Computed values

Task: estimate the HSE06 on r²SCAN geometries result for an O atom (bonded to 1 In, 1 Ga and 1 Zn; to 2 In, 1 Ga and 1 Zn without the defect; 2.94 Å from the defect) at an O vacancy holding one H (charge +1; as H on metal; the missing O was bonded to 1 In and 2 Ga; nearest metals Ga at 1.7 Å, In at 2.2 Å, Ga at 2.5 Å, Zn at 3.0 Å and Ga at 3.5 Å) in amorphous InGaZnO4 of low density (5.53 g/cm³) (remark: such values missed their lab check; a learned potential made the glass).
Answer: NQCC C_Q for ¹⁷O 4.13 MHz